With BEEF-vdW, we obtain for scheelite-type LuVO4 in I41/a an E_form of -3.01 eV per atom. Calculations on PtTeO3 in P2_1/m with r2SCAN+rVV10 yield an E_form of -0.77 eV per atom. Calculations on CaPtIn5 in P4/mmm with r²SCAN yield an E_form of -0.50 eV per atom. With GGA-PBEsol, we obtain for RbLiCdTe2 in I-4m2 an E_form of -0.84 eV per atom. Calculations on ordered Mg3Ga0.5Al0.5 in P4/mmm with mBEEF (remark: doubtful: the k-mesh, or the interpolation on it, may be too coarse) yield a D(E) averaged from about 0.2 eV below to about 0.2 eV above EF of 0.377 states/eV per atom. Calculations on TaNb2AsSb2 in Imm2 with SG4 yield a mean atomic volume of 19.5 Å^3/atom. With PBEsol+SOC, we obtain for Co4Ni2AlIn5 in I4/mmm (remark: doubtful: it includes the strain energy of another functional's geometry) an enthalpy of mixing ΔH_mix from the P4/mmm end members Co2NiAl3 and Co2NiIn3 of 24.59 meV per atom. With GGA-PBEsol, we obtain for K2ScSbS4 in P2/m an average ε∞ of 7.353 and a directionally averaged long-wavelength refractive index of 2.712.